| Compound | Space group | Theory | Result |
|---|---|---|---|
| Am3 Bi1 O14 Ru4 | #166 | DFT-r2SCAN | magnetization 0.60 T; spin polarization at EF 93 % |
| CrTiIrO6 | P42nm | r²SCAN+U | magnetization 0.13 T |
| Au1 Ge2 La6 | #71 | DFT-r2SCAN | magnetization 0.012 T; spin polarization at EF -14 % |
| Co1 Ge1 Th1 | #63 | DFT-r2SCAN | magnetization 0.15 T; spin polarization at EF -50 % |